Calculations on Ir3In [Pm-3m] with r2SCAN meta-GGA yield an electronic density of states near the Fermi level (within about 0.2 eV) of 0.983 states/eV per atom.
Calculations on ZrTa3WC5 [Cm, No. 8] (biaxial ε∥ = +1.5%, (010) plane) with DFT (PBEsol) yield an electronic density of states near the Fermi level (within about 0.2 eV) of 0.325 states/eV per atom, a strain energy of 9.685 meV atom⁻¹ and a mean biaxial stress (tension positive) of 9.199 GPa.